At the HSE06 level, an Oᵢ-Al_La pair in hexagonal La₂O₃ (P-3m1, #164) (charge +1, spin 1/2, about C1 symmetry, nucleus: La with 7 O at 2.34 to 2.72 Å, 4.79 Å from the atom with the most spin) shows a net spin on the atom (in its Voronoi cell) of 0.004 electrons, a net p spin on the atom (in its PAW sphere) of 0.001 electrons and a net d spin on the atom (in its PAW sphere) of 0.002 electrons.

At the r²SCAN+rVV10 level, antipolar Pbca-Hf₀.₅Zr₀.₅O₂ with 3.12% of the host cations replaced by strontium and 1.56% of the oxygen sites left vacant to compensate (film constrained in plane to the (111) net of the polar phase, biaxially strained by -1%, own lowest-energy orientation, alloy modeled by one Zr₁₆Hf₁₅SrO₆₃ SQS) shows an effective coordination number of O of 3.4 and a mean bond length of O of 2.133 Å.

According to LAK ΔSCF on r²SCAN geometries, an In atom (with a share of the trapped electrons; neighbours O at 2.16, 2.17, 2.28 and 2.33 Å; nearest metal In at 2.86 Å; 1.6 Å from the defect) at an O vacancy with one H 2.8 Å away (charge -1; as H on metal; the missing O was bonded to 3 In; the metals nearest to the vacant site are In at 1.6 Å, In at 1.8 Å, In at 2.3 Å, In at 3.2 Å and Ga at 3.6 Å) in amorphous mixed oxide of indium, gallium and zinc in the atomic proportions 3:1:1 (remark: not checked against measurements; a learned potential made the glass; it may ionize in a larger cell; metals trap two of the electrons, and in HSE06 such forms are almost never as stable as charge +1; without the cell's charged background, about 0.2 eV higher per unit of positive charge) has a core-level In 3d binding-energy shift (relative to its element's mean in the defect-free film) of -0.20 eV.

According to r²SCAN, an O atom (bonded to 2 In and 1 Ga; 2.51 Å from the defect) at an O vacancy holding one H (charge -1; as H on metal; the missing O was bonded to 1 In, 1 Ga and 1 Zn; nearest metals Ga at 1.5 Å, In at 1.9 Å, Zn at 2.4 Å, Ga at 3.4 Å and Ga at 3.6 Å) in amorphous mixed oxide of indium, gallium and zinc in the atomic proportions 2:1:1 (remark: such values missed their lab check; a learned potential made the glass; it may ionize in a larger cell; metals trap two of the electrons, and in HSE06 such forms are almost never as stable as charge +1) has a quadrupole coupling C_Q of ¹⁷O of 2.54 MHz and a field-gradient asymmetry η of 0.64.

According to r²SCAN, a Hᵢ-Al_Zn pair in cubic ZnS (charge 0, C3v symmetry, local vibrational mode: the 2nd highest of 5, a bend or wag of H across its bond to Al, 2-fold degenerate) has a harmonic wavenumber of 906 cm-1, a harmonic wavenumber (64-site cell, one k-point) of 911 cm-1 and a harmonic wavenumber (D in place of the defect's H) of 651 cm-1.

According to optB88-vdW//rev-vdW-DF2, H2O adsorbed on Mo(110) precovered with 2.3 acac per nm² (1.75 nm² cell, acac: acetylacetonate) (remark: the same calculation in rev-vdW-DF2 missed its lab check on clean surfaces; the layer has a lower arrangement that the search missed) has an adsorption energy (negative if bound) of -0.84 eV.

According to r²SCAN+rVV10, a shorted capacitor of polar (Pca21) ZrO2 (001) between Ni-ended NiSi2(001) electrodes (8 cation planes thick, fluorite-type NiSi2 strained to fit the film, abrupt single-domain model, polarization counted from cubic fluorite) (remark: not checked against measurements; the electrode is strained by up to 5.8%) has an out-of-plane electric field in the film (negative if it opposes the polarization) of 3.2 MV/cm.

At the PBEsol level, polar orthorhombic (Pca21) Hf0.5Zr0.5O2 with Y on 6.25% of the cation sites and P on 6.25% of the cation sites (stress-free, one quasi-random Hf14Zr14Y2P2O64 cell) shows a mean static permittivity (at fixed strain) of 24.5, a static permittivity along the long axis a (at fixed strain) of 21.3, a static permittivity along b (at fixed strain) of 25.0 and a static permittivity along the polar axis c (at fixed strain) of 27.3.

According to r²SCAN, an O atom (neighbours Ga at 1.91 Å (which has 4 O), Ga at 1.94 Å (4 O), Zn at 2.04 Å (4 O), In at 2.28 Å (5 O); 3.13 Å from the defect) at an O vacancy holding one H (charge +1; as H on metal; the missing O was bonded to 2 In and 2 Zn; nearest metals In at 1.9 Å, Zn at 2.0 Å, Zn at 2.2 Å, In at 3.0 Å and Ga at 3.0 Å) in amorphous In-Ga-Zn oxide (In:Ga:Zn = 1:1:4) (remark: not checked against measurements; a learned potential made the glass; without the cell's charged background, about 0.2 eV higher per unit of positive charge; with the core hole its sign may differ) has an initial-state O 1s binding-energy shift (relative to its element's mean in the defect-free film) of 0.78 eV and an initial-state O 1s binding-energy shift (relative to the same atom without the defect) of 0.91 eV.

At the r²SCAN+rVV10 level, Ni_Al in Al₂SbAs (P-4m2, #115) (ordered alloy) shows a distance from the Ni atom to its nearest neighbour, As (charge 0) of 2.36 Å, a displacement of the Ni atom from the lattice site (charge 0) of 0.21 Å, a distance from the Ni atom to its nearest neighbour, As (charge -1) of 2.37 Å and a displacement of the Ni atom from the lattice site (charge -1) of 0.19 Å.

According to r²SCAN on HSE06 geometries, a Hᵢ-Si_Ge pair in Ge (at the measured lattice, charge 0, spin 1/2, about C3v symmetry, nucleus: Ge with 4 Ge at 2.43 to 2.45 Å, 6.65 Å from the atom with the most spin, mean of 3 alike) (remark: this charge is never the stable one; probably depends on the cell's size; the isotropic part lacks core polarization) has an isotropic ⁷³Ge hyperfine coupling a of -12.2 MHz and an axial ⁷³Ge hyperfine coupling b (A∥ = a + 2b) of 0.26 MHz.

According to r²SCAN with a full core hole, an O atom (neighbours Ga at 1.79 Å (which has 4 O), In at 2.11 Å (5 O), In at 2.12 Å (6 O)) in amorphous In-Ga oxide (In:Ga = 1:1) (defect-free, quenched sample 5, 1 eV broadening, energy scale calibrated to ZnO's measured peak) (remark: not checked against measurements; a learned potential made the glass) has a peak cross-section of the O K-edge absorption (1st of 3 peaks) of 1.09 Mb, a peak cross-section of the O K-edge absorption (2nd of 3 peaks) of 0.71 Mb and a peak cross-section of the O K-edge absorption (3rd of 3 peaks) of 0.55 Mb.

At the PBEsol on HSE06 geometries level, a Nb_Zr-Mg_Zr pair in monoclinic ZrO₂ (P2₁/c, #14) (charge -2, spin 1/2, about C1 symmetry, nucleus: Nb with 7 O at 1.99 to 2.28 Å, part of the defect and with the most spin) (remark: transition-metal guests' couplings missed their lab check; much of the isotropic part may be the PAW potential's error; the PAW potential put a test molecule's isotropic part far off; the orbital term is left out, and may be large) shows an isotropic ⁹³Nb hyperfine coupling a of -123 MHz.

According to DD-PBE0 on HSE06 geometries, a F_C-Be_Si pair in 4H-SiC (4H polytype, charge 0, spin 1/2, on the hexagonal site of Si and the quasi-cubic site of C, about C1 symmetry, nucleus: Si with 3 C at 1.85 to 1.86 Å, with the most spin) (remark: this charge is never the stable one; the isotropic part lacks core polarization) has an isotropic ²⁹Si hyperfine coupling a of -282 MHz and an axial ²⁹Si hyperfine coupling b (A∥ = a + 2b) of -59.5 MHz.

At the rev-vdW-DF2//r²SCAN+rVV10 level, the etch step (*O)2Si(OH)2 + H2O(g) → (*O)Si(OH)3 + *OH (H2O breaking the Si-O back bond; once the site has reacted with 1 H2O) on α-cristobalite SiO2(101) with 4.9 NH2 per nm² (1.63 nm² cell) (remark: not checked against measurements; the surface is metastable, as it has a lower form) shows an adsorption energy before reaction (negative if bound) of -0.48 eV, a reaction energy (from the separated reactants to the product) of 0.13 eV and a reaction energy (from the separated reactants to the product, at the best site found) of -0.28 eV.

According to HSE06, a Mg_Al-Hf_Al pair in aluminum nitride (AlN) (charge +1, spin 1/2, about Cs symmetry, nucleus: N with 3 Al at 1.91 Å and 1 Mg at 2.18 Å, with the most spin) has an isotropic ¹⁴N hyperfine coupling a of 17.1 MHz, an axial ¹⁴N hyperfine coupling b (A∥ = a + 2b) of 31.0 MHz, a quadrupole coupling eQVzz/h of ¹⁴N of 5.16 MHz, a field-gradient asymmetry η of 0.01, a net spin on the atom (in its Voronoi cell) of 0.652 electrons and a net s spin on the atom (in its PAW sphere) of 0.015 electrons.

According to DD-PBE0 on HSE06 geometries, Co_Ge in rutile GeO₂ (charge 0, spin 1/2, about D2h symmetry, nucleus: Co with 6 O at 1.87 Å, part of the defect and with the most spin) (remark: transition-metal guests' couplings missed their lab check; the orbital term is left out, and may be large) has an isotropic ⁵⁹Co hyperfine coupling a of -117 MHz and an axial ⁵⁹Co hyperfine coupling b (A∥ = a + 2b) of -149 MHz.

According to r²SCAN+rVV10, the reaction Si-H* + Si(NMe2)4 → Si-Si(NMe2)3* + HNMe2 (ligand exchange on a hydrogen-ended surface) on H:Si(100)-2×1 with both atoms of every dimer singly terminated (A_cell = 1.18 nm²) has a change in the cell's outward dipole (after the step, with any gaseous product gone, from the surface before the step) of 0.37 e Å.

At the r²SCAN level, an O atom (bonded to 2 In and 2 Zn; 2.36 Å from the defect) at an O vacancy (charge +2; the missing O was bonded to 2 In, 1 Ga and 1 Zn; nearest metals Ga at 1.6 Å, Zn at 1.9 Å, In at 2.5 Å, In at 2.7 Å and In at 3.3 Å) in amorphous mixed oxide of indium, gallium and zinc in the atomic proportions 2:1:2 (remark: such values missed their lab check; a learned potential made the glass; includes a lasting rearrangement of the glass) shows a quadrupole coupling C_Q of ¹⁷O of -3.07 MHz and a field-gradient asymmetry η of 0.73.

According to HSE06, an N vacancy with added H near the interface of SiO₂ on the polar faces of GaN (1.3 Å deep in GaN, interface 1, Ga-face (0001) GaN/SiO₂) (remark: one site in one model; the passivant doesn't stay bonded at the defect) has a net spin moment (charge state -1) of 1 μB, a length of the H atom's shortest bond, to N (charge state -1) of 1.022 Å, an intrinsic atomic orbital (IAO) charge of the H atom (charge state -1) of 0.31 e and a largest Hirshfeld spin of one atom, on Ga (charge state -1) of 0.33 μB.

According to HSE06, Niᵢ diffusion in indium phosphide (InP) (path: the lowest for long-range travel, charge 0) (remark: the same calculation in r2SCAN missed its lab check) has a migration volume (positive if pressure raises the barrier) of -1.1 Å³, a slope of the migration barrier with tensile biaxial strain in the (001) plane of 4 meV/%, a slope of the migration barrier with tensile strain under uniaxial stress along [110] (minimum over orientations) of -23 meV/% and a slope of the migration barrier with tensile strain under uniaxial stress along [110] (maximum over orientations) of 28 meV/%.

According to PBEsol, Co diffusion along the Σ13 (431)[-111] symmetric tilt grain boundary in fcc Cu (remark: the same calculation in r2SCAN missed its lab check) has an activation energy including any defect formation (along [-111]) of 1.51 eV and an activation energy including any defect formation (along [2-57]) of 1.51 eV.

At the r²SCAN level, a Ga atom (bonded to 4 O at 1.81 to 1.90 Å) (the lower in coupling of 2 such) in amorphous Ga-Zn mixed oxide with a molar Ga-to-Zn ratio of 2:1 (no defects, quench #4) (remark: such values missed their lab check; a learned potential made the glass) shows a quadrupole coupling C_Q of ⁷¹Ga of -15.3 MHz and a field-gradient asymmetry η of 0.72.

At the ωB97M-V/SMD//B3LYP-D4 level, the third transition state for cleavage of the Si–O bond in the SiO₂ cluster model Si(OSiH₃)F₂-OSiH₃ by HF₂⁻ in aqueous solution (4 further explicit waters, etchant at 1 mol/L, associative path; at this point: H transfer) shows a Si-O Wiberg bond order (bond to the leaving group) of 0.42, an intrinsic atomic orbital charge on the central Si of 1.95 e and an intrinsic atomic orbital charge on the leaving O of -0.90 e.